Simulation summary

## Mg₂Li₂SbP (space group P4mm, #99)
SCAN results
enthalpy of formation: -0.62 eV per atom

## PtScAs (space group F4̄3m, #216)
PBEsol results
enthalpy of formation: -1.14 eV per atom

## In₂ScYN₄ (space group Pmm2, #25)
r2SCAN results
enthalpy of formation: -1.01 eV per atom

## TiNbZr₂Si₄ (space group Pm, #6)
r2SCAN results
enthalpy of formation: -0.82 eV per atom